Simulation summary

formula & symmetry & case & method & remark & total magnetic moment per atom [Bohr magnetons per atom] \\
\hline
AlNi$_{2}$Co & P4/mmm & - & HSE06 & - & 0.57 \\
Ni$_{5}$PdCo$_{6}$ & Immm & - & mTASK & - & 1.34 \\
RhYbLiSb & F$\bar{4}$3m & - & r²SCAN+SOC & 4f moments left out & 0.01 \\
Rb2MgMnF6 & Fm-3m & spins ferromagnetic & MS2 & - & 0.50 \\
PbFe & P6/mmm & 120° magnetic order & PBEsol & - & 0.00 \\
wolframite-type MoNiO$_{4}$ & P2/c & uniaxial strain ε = +0.8% along [010] & PBEsol & - & 0.33 \\
Al$_{3}$CoMn$_{2}$ & P4/mmm & +1.5% biaxial strain parallel to (001) & r²SCAN-L & - & 0.77 \\
Ni$_{7}$PtCoFe$_{3}$ & Pmmm & - & r2SCAN & - & 1.39 \\
NiCo$_{4}$ & Immm & - & PBEsol & - & 1.40 \\
SnAuCo$_{2}$ & P4/mmm & +2% (100) biaxial strain, out-of-plane dimension fixed & MVS & - & 0.70 \\
HfFe5 & F-43m & +2% biaxial strain in the (001) plane & LDA & - & 1.55 \\
TiCo5 & Cm & +0.75% biaxial strain in the (010) plane & r2SCAN & doubtful: a reported test of magnetic order or of stability may not show what is said of it & 1.08 \\
Ru$_{2}$MnMg & R$\bar{3}$m & - & MS-B86bl & - & 0.00 \\
Mg3Y4Fe2 & P2/m & - & HSE06 & doubtful: it relaxed to a cell whose proportions differ from the given one's by over 8% & 0.40 \\
Zn$_{2}$NiMn & I4/mmm & pressurized to 3 GPa & r²SCAN+rVV10 & - & 0.95 \\
GaIrCa$_{2}$O$_{6}$ & C2/m & +1.5% (010) biaxial strain, out-of-plane dimension fixed & HSE06 & - & 0.20 \\
Pt$_{2}$USi$_{2}$ & P4/nmm & - & AM05 & - & 0.39 \\
MoGeO$_{4}$ & I4$_{1}$md & - & HSE06 & - & 0.33 \\
Cd$_{5}$TiSc$_{4}$ & P4/mmm & - & WC & - & 0.13 \\
MoMnO$_{4}$ & P4/nbm & - & HSE06 & not the ground state & 0.83 \\
IrRbSbO$_{6}$ & P312 & - & N12 & - & 0.30 \\
GaCuMn$_{2}$ & P4/mmm & - & WC & - & 1.35 \\
AmRbO$_{2}$F$_{2}$ & R$\bar{3}$m & +1.5% biaxial strain parallel to (11$\bar{2}$0) & HSE12s & - & 0.67 \\
PdPt4Ni3 & I4/mmm & - & PBEsol & - & 0.45 \\
Ni$_{2}$Co$_{4}$Fe & R3m & - & r2SCAN & - & 1.59 \\
Al$_{2}$CoPd$_{2}$MnTi$_{2}$ & P$\bar{4}$m2 & - & PBEsol+SOC & doubtful & 0.02 \\
Ru$_{3}$Nb$_{2}$Mn$_{3}$ & Cmmm & - & r2SCAN & - & 1.40 \\
MnAu$_{2}$SiS$_{3}$Te & Cm & - & HSE06 & - & 0.62 \\
Au$_{3}$Ni$_{5}$ & Cmmm & - & PBEsol+SOC & - & 0.26 \\
CaCoF5 & C2/m & - & r2SCAN & - & 0.00 \\
CoIn4Ni8 & C2/m & - & PBEsol & - & 0.19 \\
NiPtFe$_{3}$Cu & Pmm2 & pressurized to 2.5 GPa & PBEsol & - & 1.50 \\